Q: What does HISS give for VCu₈ (I4/mmm, #139) (on the lattice of VRh8)?
A: The density of electronic states g(E) within roughly 0.2 eV on either side of the Fermi level is 0.237 states/eV per atom, the degree of spin polarisation around EF is -8.11 % and the highest spin magnetic moment among all atomic sites is 2.856 μB.

Task: estimate the DFT-r2SCAN result for UMn₂Ge₂ (I4/mmm, #139) (+1.2% biaxial strain in the (001) plane) (remark: doubtful).
Answer: strain-induced change in total energy 2.394 meV per atom and half-trace of the in-plane stress tensor (compression negative) 1.801 GPa

Task: estimate the MS-B86bl result for Cs4Mg2Cd2Sb3As (Fmm2).
Answer: me* 0.18 m_0

Task: estimate the rVV10 result for TiFe₂Cd (P4/mmm, #123) (remark: doubtful).
Answer: volume per atom 14.4 Å³ per atom

Task: estimate the CHGNet 0.3.0 (machine-learned potential) result for Ta₂Ru₄CoNi (P4/mmm, #123) (remark: doubtful: it relaxed to a cell whose proportions differ from the given one's by over 8%).
Answer: volume per atom 14.2 Å³ per atom

Task: estimate the DFT-PBEsol result for a nanosheet of SnCdSe₂.
Answer: in-plane ⟨Y2D⟩ 28.30 N/m

Q: What does rVV10 give for CB₄Cl₆O (R3m, #160) (at 1 GPa) (remark: doubtful)?
A: The me* is 1.88 m_0.

Task: estimate the PET-OMat-S (machine-learned potential) result for Mn₄Be₃S₆Se (R3m, #160).
Answer: bulk modulus B 54 GPa